Calculations on Bi₂Ag₂Ba (P4/nmm) with SevenNet-0 (machine-learned potential) yield a cell volume per atom of 30.2 Å³/atom.
Calculations on In₂AgSc₃ (P3̄m1) with HSE06 yield an electronic density of states near the Fermi level (within about 0.4 eV) of 0.518 states/eV per atom.
Calculations on Co substituting for Ni in Sc2Ni (Fd-3m) (1 in 8) with HSE06 yield a calculated electronic gap between occupied and empty levels of 0.000 eV.
Calculations on PtRh₄Ti₅ (P4/mmm) with r2SCAN yield an a of 2.927 Å, a c-axis lattice parameter of 17.36 Å, a density of 9.446 g/cm^3, a mean nearest-neighbor separation of 2.678 Å and a shortest interatomic distance of 2.638 Å.